1. KZnAs in No. 194, temperature: 300, doping: 20: r²SCAN with spin-orbit coupling conductivity effective mass at an electron concentration of 10²⁰ cm⁻³ and 300 K 0.19 m₀, doping-optimized n-type power factor at 300 K for a 10 fs scattering time 1.6 μW/(cm K²), peak thermoelectric power factor (PF) for electrons along the most favorable axis at 300 K with a constant relaxation time of 10 fs 2.1 μW/(cm K²), p-type conductivity mass at 300 K and a doping level of 10²⁰ cm⁻³ 0.48 m₀, p-type power factor maximised over carrier concentration at 300 K for a 10 fs scattering time 5.2 μW/(cm K²), maximum p-type power factor along the best axis at 300 K (τ = 10 fs) 7.8 μW/(cm K²)
2. half-Heusler HfNiSn in No. 216, temperature: 300, doping: 20: r²SCAN with spin-orbit coupling conductivity effective mass at an electron concentration of 10²⁰ cm⁻³ and 300 K 0.56 m₀, doping-optimized n-type power factor at 300 K for a 10 fs scattering time 14.7 μW/(cm K²), peak thermoelectric power factor (PF) for electrons along the most favorable axis at 300 K with a constant relaxation time of 10 fs 14.7 μW/(cm K²), p-type conductivity mass at 300 K and a doping level of 10²⁰ cm⁻³ 0.92 m₀, p-type power factor maximised over carrier concentration at 300 K for a 10 fs scattering time 15.6 μW/(cm K²), maximum p-type power factor along the best axis at 300 K (τ = 10 fs) 15.6 μW/(cm K²)
3. HfGeTe3 in Pnma, temperature: 300, doping: 20: r²SCAN with spin-orbit coupling conductivity effective mass at an electron concentration of 10²⁰ cm⁻³ and 300 K 0.46 m₀, doping-optimized n-type power factor at 300 K for a 10 fs scattering time 13.9 μW/(cm K²), peak thermoelectric power factor (PF) for electrons along the most favorable axis at 300 K with a constant relaxation time of 10 fs 42.0 μW/(cm K²), p-type conductivity mass at 300 K and a doping level of 10²⁰ cm⁻³ 0.67 m₀, p-type power factor maximised over carrier concentration at 300 K for a 10 fs scattering time 9.4 μW/(cm K²), maximum p-type power factor along the best axis at 300 K (τ = 10 fs) 28.4 μW/(cm K²)
4. InSbSi₂Te₆ in No. 146, temperature: 300, doping: 20: r²SCAN with spin-orbit coupling conductivity effective mass at an electron concentration of 10²⁰ cm⁻³ and 300 K 0.41 m₀, doping-optimized n-type power factor at 300 K for a 10 fs scattering time 13.5 μW/(cm K²), peak thermoelectric power factor (PF) for electrons along the most favorable axis at 300 K with a constant relaxation time of 10 fs 19.5 μW/(cm K²), p-type conductivity mass at 300 K and a doping level of 10²⁰ cm⁻³ 0.95 m₀, p-type power factor maximised over carrier concentration at 300 K for a 10 fs scattering time 21.2 μW/(cm K²), maximum p-type power factor along the best axis at 300 K (τ = 10 fs) 24.6 μW/(cm K²)
5. CaPb₃Te₄ in No. 221, temperature: 300, doping: 20: r²SCAN with spin-orbit coupling conductivity effective mass at an electron concentration of 10²⁰ cm⁻³ and 300 K 0.17 m₀, doping-optimized n-type power factor at 300 K for a 10 fs scattering time 2.8 μW/(cm K²), peak thermoelectric power factor (PF) for electrons along the most favorable axis at 300 K with a constant relaxation time of 10 fs 2.8 μW/(cm K²), p-type conductivity mass at 300 K and a doping level of 10²⁰ cm⁻³ 0.30 m₀, p-type power factor maximised over carrier concentration at 300 K for a 10 fs scattering time 36.5 μW/(cm K²), maximum p-type power factor along the best axis at 300 K (τ = 10 fs) 36.5 μW/(cm K²)
6. ScAsTe in No. 62, temperature: 300, doping: 20: r²SCAN with spin-orbit coupling conductivity effective mass at an electron concentration of 10²⁰ cm⁻³ and 300 K 0.56 m₀, doping-optimized n-type power factor at 300 K for a 10 fs scattering time 7.4 μW/(cm K²), peak thermoelectric power factor (PF) for electrons along the most favorable axis at 300 K with a constant relaxation time of 10 fs 8.4 μW/(cm K²), p-type conductivity mass at 300 K and a doping level of 10²⁰ cm⁻³ 0.39 m₀, p-type power factor maximised over carrier concentration at 300 K for a 10 fs scattering time 11.0 μW/(cm K²), maximum p-type power factor along the best axis at 300 K (τ = 10 fs) 15.1 μW/(cm K²)